Computed values

Crystal, System, Method, Shortest nonbonded distance from adsorbate F to surface W [Å]
octafluorocyclobutane adsorbed on bare W(110), "coverage 0.88 per nm², intact", r2SCAN+rVV10, 3.20